Computed values

1. Al4NAs2P (space group P3m1, #156): PET-MAD-S 1.6 (machine-learned potential) ΔH_f -0.59 eV atom⁻¹
2. Pd2Al3Sn (space group Pn-3m, #224): DFT (r2SCAN) ΔH_f -0.55 eV atom⁻¹
3. Ba2NbO4 (space group I4/mmm, #139): DFT (r2SCAN) ΔH_f -3.02 eV atom⁻¹
4. Na3LaAc2Te6 (space group C2/m, #12): DFT-PBEsol ΔH_f -1.36 eV atom⁻¹
5. RbLiZnS2 (space group C2/c, #15): DFT-PBEsol ΔH_f -1.13 eV atom⁻¹
6. InGa2NAs2 (space group Cm, #8): DFT-PBEsol ΔH_f -0.15 eV atom⁻¹
7. MgYAgCu (space group F-43m, #216): TM ΔH_f -0.16 eV atom⁻¹
8. AgInS2 (space group R-3m): vdW-DF2 ΔH_f -0.50 eV atom⁻¹
9. ScAg2In (space group Fm-3m): r2SCAN-L ΔH_f -0.28 eV atom⁻¹
10. Ca2Au2SeTeF2 (space group P4mm, #99): vdW-DF ΔH_f -1.95 eV atom⁻¹
11. Ba2Pb2SbSe2Br (space group I4/mmm, #139): optB88-vdW ΔH_f -1.23 eV atom⁻¹
12. Cd4S3Se (space group Cm, #8): r2SCAN+rVV10 ΔH_f -0.81 eV atom⁻¹